We ran r2SCAN meta-GGA on an O atom (bonded to 4 In; 2.70 Å from the defect) at an O vacancy (charge 0; the missing O was bonded to 4 In; nearest metals In at 1.8 Å, In at 2.1 Å, In at 2.2 Å, In at 2.8 Å and In at 3.5 Å) in amorphous multicomponent oxide with In, Ga and Zn cations in a mole ratio of 4:1:1 (remark: such values missed their lab check; a learned potential made the glass; includes a lasting rearrangement of the glass) and found that its quadrupole coupling C_Q of ¹⁷O is -1.99 MHz and its field-gradient asymmetry η is 0.85.

When an O atom (bonded to 3 Ga; 2.52 Å from the defect) at an O vacancy with one H 4.4 Å away (charge +1; as H on metal; the missing O was bonded to 2 Ga and 1 Zn; the metals nearest to the vacant site are Ga at 1.8 Å, Ga at 2.0 Å, Zn at 2.7 Å, Zn at 2.9 Å and Zn at 3.2 Å) in amorphous InGaZnO4 quenched at 3 K/ps is calculated with LAK on r2SCAN geometries (remark: such values missed their lab check; a learned potential made the glass), the quadrupole coupling C_Q of ¹⁷O is 4.56 MHz.

When an O atom (bonded to 3 Ga; 2.50 Å from the defect) at an O vacancy holding one H (charge +1; as H on metal; the missing O was bonded to 2 Ga and 1 Zn; nearest metals Ga at 1.7 Å, Zn at 2.2 Å, Ga at 2.2 Å, Zn at 2.8 Å and Ga at 3.2 Å) in amorphous In-Ga-Zn oxide (In:Ga:Zn = 2:3:1) is calculated with r2SCAN meta-GGA (remark: such values missed their lab check; a learned potential made the glass; includes a lasting rearrangement of the glass), the quadrupole coupling C_Q of ¹⁷O is 6.26 MHz and the field-gradient asymmetry η is 0.28.

We ran r2SCAN meta-GGA on an O atom (bonded to 1 In, 1 Ga and 2 Zn; 2.93 Å from the defect) at an O vacancy with one H 2.1 Å away (charge -1; as H on metal; the missing O was bonded to 1 In, 1 Ga and 1 Zn; the metals nearest to the vacant site are Zn at 1.5 Å, Ga at 1.6 Å, In at 2.4 Å, Ga at 3.1 Å and Zn at 3.3 Å) in amorphous multicomponent oxide with In, Ga and Zn cations in a mole ratio of 1:3:2 (remark: such values missed their lab check; a learned potential made the glass; the structure isn't a minimum in HSE06; metals trap two of the electrons, and in HSE06 such forms are almost never as stable as charge +1) and found that its quadrupole coupling C_Q of ¹⁷O is -2.27 MHz and its field-gradient asymmetry η is 0.67.

We ran r2SCAN with semicore states on an O atom (bonded to 2 In and 1 Ga at 1.84 to 2.21 Å) in amorphous In-Ga-Zn oxide (In:Ga:Zn = 1:4:1) (defect-free, quenched sample 6) (remark: such values missed their lab check; a learned potential made the glass) and found that its quadrupole coupling C_Q of ¹⁷O is 4.75 MHz.

We ran r2SCAN meta-GGA on an O atom (bonded to 3 Ga; 2.97 Å from the defect) at an O vacancy (charge +2; the missing O was bonded to 3 Ga; nearest metals Ga at 2.3 Å, Ga at 2.3 Å, Ga at 2.5 Å, Ga at 3.1 Å and Ga at 3.1 Å) in a-Ga2O3 (remark: such values missed their lab check; a learned potential made the glass) and found that its quadrupole coupling C_Q of ¹⁷O is 5.90 MHz and its field-gradient asymmetry η is 0.36.

When an O atom (bonded to 1 In and 2 Zn; to 2 In and 2 Zn without the defect; 2.78 Å from the defect) at interstitial H (charge -1; as a hydroxyl; nearest metals Zn at 2.5 Å, Zn at 2.5 Å, In at 2.6 Å, In at 2.9 Å and In at 3.1 Å) in non-crystalline In-Zn oxide of metal composition In:Zn = 1:1 is calculated with HSE06 on r2SCAN geometries (remark: such values missed their lab check; a learned potential made the glass; it may ionize in a larger cell; metals trap two of the electrons, and in HSE06 such forms are almost never as stable as charge +1; includes a lasting rearrangement of the glass), the quadrupole coupling C_Q of ¹⁷O is 3.92 MHz.

We ran HSE06 on r2SCAN geometries on an O atom (of a hydroxyl; neighbours In at 2.14 Å (which has 5 O), In at 2.24 Å (6 O); H at 0.992 Å; 0.99 Å from the defect) at two interstitial H from a split H2 (charge 0; as one H on metal and a hydroxyl; the metals nearest to either H are Zn at 1.6 Å, Zn at 1.7 Å, In at 2.6 Å, Zn at 2.6 Å and In at 2.6 Å) in non-crystalline In-Zn oxide of metal composition In:Zn = 2:1 (remark: such values missed their lab check; a learned potential made the glass; the sign means little, as η is near 1) and found that its quadrupole coupling C_Q of ¹⁷O is 5.08 MHz and its field-gradient asymmetry η is 0.77.